Calculated properties

Q: What does r²SCAN on r²SCAN+rVV10 geometries give for a surface Zr atom (bonded to 6 O, and to F of the adsorbate; 1.3 Å below the adsorbate-free surface's top heavy atom; one of 2 alike) beside intact adsorbed BF3 on bare monoclinic ZrO2(-111) (coverage 0.75 per nm²)?
A: The Bader atomic charge q(Zr) in the electronic ground state is 2.67 e, the Bader atomic charge q(Zr) in the core-hole final state, hole charge counted is 2.72 e and the initial-state ΔBE(Zr 3d5/2) range across like atoms (max − min) is 0.10 eV.